HSE06 gives Mo3N2 (R-3m) a calculated band gap of 0.00 eV.
phonons at Γ and the response to a field (r2SCAN) predicts that PdSr4O6 (R-3c) has a static permittivity, as AMSET was given it of 14.6 and a polar phonon's effective energy of 46 meV.
phonons at Γ and the response to a field (r2SCAN+rVV10) gives HgMg2Se3 (Cc) a static permittivity, as AMSET was given it of 10.0 and a polar phonon's effective energy of 20 meV.
r2SCAN+DMFT at 600 K with no U on the anions, paramagnetic, at long wavelengths gives ilmenite-type SnMnO3 a long-wave refractive index by DMFT of 2.123.
r²SCAN gives Pt3Li2Ge (P4332) a bulk modulus of 135 GPa.
r2SCAN+rVV10 predicts that TiZnAl2 (P4/mmm) has a volume of 14.9 Å³ per atom.
phonons alone in r2SCAN, at 300 K gives Zr3O2 (R-3c) a mean free path of electrons at 300 K in r2SCAN, with any correction for spin-orbit coupling of 11.6 nm and a phonon-limited resistivity at 300 K of 68.68 μΩ cm.
a fit to the RPA's screening (on r2SCAN's bands) predicts that ZnHg2Te3 (Cc) has an inverse range of the screening of 1.14 Å⁻¹.
HSE06 predicts that SnCdCuAgSe4 (I-4) has a calculated band gap of 0.74 eV.
r²SCAN gives Co3Fe2Mn (P4/mmm) an energy of formation of -0.23 eV per atom.
r²SCAN gives Zn3HoCa2 (P4/mmm) (spin-orbit: if heavy) a resistivity at 300 K of a square wire 8 nm wide in r2SCAN, with any correction for spin-orbit coupling of 32.0 μΩ cm.
r²SCAN predicts that Zn2Sr3As4 (C2/m) has a net moment of 0.00 μB per atom.
r²SCAN gives TiPtZn2 (Fm-3m) a volume of 14.3 Å³ per atom.
Boltzmann equation in r2SCAN predicts that TaFeMn2O6 (R3) (temperature: 300) has a mean width of the phonons, as a share of their frequency, in r2SCAN at 300 K of 2.8 % and a share of the lattice thermal conductivity that is tunnelling between modes at 300 K by the Boltzmann equation in r2SCAN of 7.06 %.
r2SCAN, from the optical spectrum gives VTe2 (P-3m1) a plasma energy of the free electrons of 2.38 eV.
derived from AMSET without the carriers' screening of phonons (r2SCAN's bands fitted to HSE06's, with spin-orbit coupling), and from the phonons' Boltzmann equation (r2SCAN+rVV10) predicts that BiAs2S4 (P1) has a peak figure of merit with electrons at 600 K for the lattice scaled from 300 K of 0.376.
r2SCAN+U predicts that GaFe3Zn2O8 (R-3m) has a volume of 10.7 Å³ per atom.
r2SCAN+rVV10 gives In4CuAg3Te8 (P-4) a net moment of 0.00 μB per atom.
r²SCAN predicts that TaNbCu2Al2 (Amm2) has a density of 8.74 g/cm³, an energy above competing phases of 0 meV/atom, a cohesive energy of 5.24 eV/atom and a states at Fermi level of 0.39 per eV per atom.
r2SCAN+rVV10 predicts that CoTi4Sb2(110) surface (I4/mcm) has a surface energy of 1.19 J/m².
r²SCAN gives Fe2Rh5Si (P4/mmm) a density of 10.23 g/cm³, an energy above competing phases of 91 meV/atom, a cohesive energy of 5.47 eV/atom and a states at Fermi level of 0.83 per eV per atom.
r²SCAN gives MnAsO4 (P21/c) a shear modulus of 46 GPa and a Young's modulus of 115 GPa.
r²SCAN predicts that Li3SbS4 (Pmn21) has a bulk modulus of 31 GPa.
Boltzmann equation in the hybrid HSE06 gives ZnMgSi2P4 (I-4) a share of the lattice thermal conductivity that is tunnelling between modes at 300 K by the Boltzmann equation in HSE06 of 0.58 %, a ratio of the best direction's lattice thermal conductivity to the worst's at 300 K by the Boltzmann equation in HSE06 of 1.00, a lattice thermal conductivity in its worst direction at 300 K by the Boltzmann equation in HSE06 of 19.51 W/(m K), a mean width of the phonons, as a share of their frequency, in HSE06 at 300 K of 0.7 % and a mean lattice thermal conductivity in HSE06 at 300 K of 19.53 W/(m K).
r2SCAN, for the best-conducting or the mean polarisation predicts that LiMgIn (P3m1) has an energy of the lowest plasmon for the best-conducting or the mean polarisation of 11.30 eV.
r2SCANh gives NbKS5 (P21/c) a volume of 23.9 Å³ per atom.
HSEsol predicts that Cd3ZnS4 (P-43m) has an electronic permittivity of 5.31, a lowest optical vibration at Γ of 58 cm⁻¹ and a highest vibration at Γ, with the longitudinal shift of 318 cm⁻¹.
isotropic Eliashberg theory in r2SCAN predicts that Zr4BN2 (C2/m) has a superconducting temperature by isotropic Eliashberg theory of 0.8 K.
r²SCAN predicts that BeCoZr (Cmcm) has a bulk modulus of 154 GPa.
HSE06+D3 gives chalcopyrite GaCuS2 an energy of formation of -0.73 eV per atom.
r2SCAN+rVV10 gives chalcopyrite SnCdSb2 an energy of formation of -0.05 eV per atom.
r2SCAN+rVV10 predicts that Cu2CdGeTe2S2 (C2) has a shear modulus of 25 GPa and a Young's modulus of 67 GPa.